First-principles data

With DFT-r2SCAN, we obtain for cleavage along the (111) plane of Ga2O3 (gallium(III) oxide) [C2/m] (β-Ga₂O₃ prototype, setting b < c < a, β = 104°, O/O terminations, atomic plane spacing of 1.16 Å at the cut) (remark: not checked against measurements) an unrelaxed work of separation (both surfaces combined) of 4.09 J/m^2, a peak tensile stress in unrelaxed cleavage of 33.6 GPa, a displacement jump at peak traction of 0.45 Å and an unrelaxed work of separation per bond broken of 1.76 eV.

Calculations on cleavage along the (100) plane of TiSi2 (titanium disilicide) [Cmcm] (C49-type (a < c < b setting), cleavage splitting one atomic layer between both surfaces, terminations of 1 Ti + 1 Si and 1 Ti + 3 Si per surface cell) with RPBE on rescaled r2SCAN geometries (remark: not checked against measurements; this cut was chosen for its relaxed work, and a flat one may break fewer bonds) yield an unrelaxed work of separation (both surfaces combined) of 3.91 J/m^2 and a rigid-block cohesive strength estimated at the separation of maximum traction in r2SCAN of 27.0 GPa.

With r2SCAN+rVV10 on r2SCAN geometries, we obtain for cleavage along the (10-10) plane of LiNbO3 (LN) [R3c] (LiNbO3-type structure, a corrugated cut whose sides interlock by 0.24 Å, with O outermost on one side and Li and O on the other) (remark: not checked against measurements; a lower magnetic state may have been missed; may depend on the slab's thickness) an unrelaxed work of separation (both surfaces combined) of 5.92 J/m^2.

Calculations on cleavage on the (01-12) plane of Sb [R-3m] (A7 structure, cut between atomic planes 2.92 Å apart) with PBEsol on rescaled r2SCAN geometries (remark: not checked against measurements) yield an unrelaxed work of separation (both surfaces combined) of 0.968 J/m^2 and a rigid-block cohesive strength estimated at the separation of maximum traction in r2SCAN of 7.42 GPa.

Calculations on cleavage on the (11-20) plane of MoP [P-6m2] (WC-type structure, cut between atomic planes 1.62 Å apart, with Mo and P outermost on both sides) with RPBE on rescaled r2SCAN geometries (remark: not checked against measurements; may be of another magnetic state) yield an unrelaxed work of separation (both surfaces combined) of 4.90 J/m^2 and a rigid-block cohesive strength estimated at the separation of maximum traction in r2SCAN of 36.7 GPa.

With RPBE on rescaled r2SCAN geometries, we obtain for cleavage along the (100) plane of PdSi (palladium monosilicide) [Pnma] (isostructural with MnP, b axis shortest and c longest, split between layers 0.83 Å apart to give two silicon-terminated surfaces) (remark: not checked against measurements) an unrelaxed work of separation (both surfaces combined) of 2.80 J/m^2 and a rigid-block cohesive strength estimated at the separation of maximum traction in r2SCAN of 21.8 GPa.

With RPBE, we obtain for the fcc-Rh(111)/melt-quenched-Ta2N/fcc-Rh(111) stack with a barrier of about 10 Å (lowest-E of 3 small samples, bottom → top, close-packed rows ∥, leads aligned) (remark: the same calculation in r2SCAN missed its lab check; a learned potential made the glass; the film has at least partly crystallized) an unrelaxed work of separation at the weakest rigid cut of 2.72 J/m^2, a work of separation with relaxation, at the weakest rigid cut of 2.47 J/m^2, a rigid W_sep of the interface between lower Rh and Ta2N of 5.42 J/m^2 and an unrelaxed work of separation of the Ta2N/upper Rh interface of 5.61 J/m^2.